Simulation summary

Compound & Case & Functional & Remark & Result \\
\hline
OH-terminated amorphous HfO$_{2}$ (6.7 OH nm⁻²) & reaction O-H* + Hf(NEtMe)4 → O-Hf(NEtMe)3* + HNEtMe (Hf(NEtMe)4 = tetrakis(ethylmethylamido)hafnium) at a full inhibitor layer of bis(dimethylamino)dimethylsilane (bound by SiMe2(NMe2)2 + H* → SiC4H12N* + C2H7N; 1.7 per nm²), at a gas pressure of 10 Pa, in a 1.19 nm² simulation cell & transition-state theory on r2SCAN+rVV10 & not checked against measurements; a surface atom is drawn up, over an unknown barrier; an unconfirmed saddle; one patch of a glass that a learned potential made; with estimated vibrations & log10(r$_{net}$ / s⁻¹) per site at 150 °C, competing reactions neglected -15.2; log10(r$_{net}$ / s⁻¹) per site at 250 °C, competing reactions neglected -13.4; log10(r$_{net}$ / s⁻¹) per site at 350 °C, competing reactions neglected -12.1 \\
clean Co(0001) surface & reaction [C6H5N]H* + CoCp(CO)2 → [C6H5N]Co(CO)2* + CpH (CoCp(CO)2 = dicarbonyl(cyclopentadienyl)cobalt) at a full inhibitor layer of aniline (bound by aniline → C6H6N* + ½ H2; 2.0 per nm²), at a gas pressure of 10 Pa, in a 1.47 nm² simulation cell & transition-state theory on rev-vdW-DF2//r2SCAN+rVV10 & not checked against measurements; with estimated vibrations & log10(r$_{net}$ / s⁻¹) per site at 150 °C, competing reactions neglected -11.5; log10(r$_{net}$ / s⁻¹) per site at 250 °C, competing reactions neglected -9.6; log10(r$_{net}$ / s⁻¹) per site at 350 °C, competing reactions neglected -8.3 \\
hydroxyl-covered wurtzite ZnO(0001) (bridging OH coverage 5.6 nm⁻²) & reaction Ru(dmbd)(CO)3 → Ru(dmbd)(CO)2* + CO (Ru(dmbd)(CO)3 = tricarbonyl(2,3-dimethylbutadiene)ruthenium), at a gas pressure of 10 Pa, in a 1.08 nm² simulation cell & transition-state theory on rev-vdW-DF2//r2SCAN+rVV10 & this method missed its lab check on sticking probabilities; a lower, reacted state exists; the polar slab has an unscreened field & log10(r$_{net}$ / s⁻¹) per site at 150 °C, competing reactions neglected -11.2; log10(r$_{net}$ / s⁻¹) per site at 250 °C, competing reactions neglected -9.4; log10(r$_{net}$ / s⁻¹) per site at 350 °C, competing reactions neglected -8.2; log10(r$_{net}$ / s⁻¹) per site at 450 °C, competing reactions neglected -7.3 \\
clean Cu(111) surface & reaction Ru(tmm)(CO)3 → Ru(tmm)(CO)2* + CO* (Ru(tmm)(CO)3 = tricarbonyl(trimethylenemethane)ruthenium) at a full inhibitor layer of imidazole (bound by imidazole → C3H3N2* + ½ H2; 6.1 per nm²), less one molecule per cell,, at a gas pressure of 10 Pa, in a 1.48 nm² simulation cell & transition-state theory on r2SCAN+rVV10 & not checked against measurements; a surface atom is drawn up, over an unknown barrier; an unconfirmed saddle; the product can fall back, so it assumes a further step that takes 1 s; with estimated vibrations & log10(r$_{net}$ / s⁻¹) per site at 150 °C, competing reactions neglected -28.0; log10(r$_{net}$ / s⁻¹) per site at 250 °C, competing reactions neglected -25.2; log10(r$_{net}$ / s⁻¹) per site at 350 °C, competing reactions neglected -23.2 \\
β-Si3N4(0001) with 6.0 OH and 6.0 NH per nm², carrying the product of O-H* + Mo(PhEt)2 → O-Mo(PhEt)(PhEt·H)* & reaction Mo(PhEt)(PhEt·H)* + H2 → MoH(PhEt)* + PhEt·H2, at a gas pressure of 10 Pa, in a 1.50 nm² simulation cell & transition-state theory on rev-vdW-DF2//r2SCAN+rVV10 & not checked against measurements; a higher saddle may lie on the way; a lower path may exist; the reference surface relaxed to a lower form; the slab has a lower form; the surface rearranged as it relaxed; with estimated vibrations & log10(r$_{net}$ / s⁻¹) per site at 150 °C, competing reactions neglected -9.3; log10(r$_{net}$ / s⁻¹) per site at 250 °C, competing reactions neglected -6.9; log10(r$_{net}$ / s⁻¹) per site at 350 °C, competing reactions neglected -5.2; log10(r$_{net}$ / s⁻¹) per site at 450 °C, competing reactions neglected -4.1 \\
clean Mo(110) surface & reaction Al(iBu)3 → C12H26Al* + H* (by C-H scission; Al(iBu)3 = triisobutylaluminium) at a full inhibitor layer of butanethiol (bound by BuSH → C4H9S* + ½ H2; 5.9 per nm²), less one molecule per cell,, at a gas pressure of 10 Pa, in a 1.54 nm² simulation cell & transition-state theory on rev-vdW-DF2//r2SCAN+rVV10 & not checked against measurements; an unconfirmed saddle; assumes that the H is carried off; with estimated vibrations & log10(r$_{net}$ / s⁻¹) per site at 150 °C, competing reactions neglected -12.9; log10(r$_{net}$ / s⁻¹) per site at 250 °C, competing reactions neglected -11.1; log10(r$_{net}$ / s⁻¹) per site at 350 °C, competing reactions neglected -9.9 \\
pristine (100) surface of TiN & reaction Ru(cymene)(chd) → Ru(chd)* + cymene* (Ru(cymene)(chd) = (1,3-cyclohexadiene)(p-cymene)ruthenium) at a full inhibitor layer of butanethiol (bound by BuSH → C4H9S* + ½ H2; 5.6 per nm²), at a gas pressure of 10 Pa, in a 1.78 nm² simulation cell & transition-state theory on rev-vdW-DF2//r2SCAN+rVV10 & not checked against measurements; a structure isn't fully relaxed; a surface atom is drawn up, over an unknown barrier; from a constrained structure, not a true saddle; its electronic state is in doubt; the final products' energy is unknown; the reference layer relaxed to a lower form; the top may be a constrained point on the way into the layer; with estimated vibrations & log10(r$_{net}$ / s⁻¹) per site at 150 °C, competing reactions neglected -102.6; log10(r$_{net}$ / s⁻¹) per site at 250 °C, competing reactions neglected -83.4; log10(r$_{net}$ / s⁻¹) per site at 350 °C, competing reactions neglected -70.4 \\
OH-terminated amorphous SiO$_{2}$ (4.1 OH nm⁻²) & reaction Co(CO)3(NO) → Co(CO)2(NO)* + CO, at a gas pressure of 10 Pa, in a 1.45 nm² simulation cell & transition-state theory on HSE06-D3(BJ)//r2SCAN+rVV10 & r2SCAN+rVV10 missed its lab check on sticking probabilities; its electronic state is in doubt; one patch of a glass that a learned potential made; the slab has a lower form & log10(r$_{net}$ / s⁻¹) per site at 150 °C, competing reactions neglected -7.2; log10(r$_{net}$ / s⁻¹) per site at 250 °C, competing reactions neglected -5.7; log10(r$_{net}$ / s⁻¹) per site at 350 °C, competing reactions neglected -4.7; log10(r$_{net}$ / s⁻¹) per site at 450 °C, competing reactions neglected -3.9 \\